DFT results

tetragonal K5AgO2Se (P4/mmm), uniaxial strain ∥ [001]: +1%
functional: GGA-PBEsol
calculated direct band gap: 1.654 eV

hexagonal PbSnSeTe (P6_3mc)
functional: HSE
remark: doubtful: it includes the strain energy of another functional's geometry
ΔE_f: -0.28 eV/atom

trigonal Al2P2SnO8 (P-3)
functional: r2SCAN+rVV10
atomic volume: 16.6 Å3/atom

hcp Cd (P63/mmc), at 3 GPa
functional: GGA-PBEsol
calculated E_g: 0.00 eV
experiment: Cd (P63/mmc) at ambient pressure: band gap = 0 eV (a metal, no gap)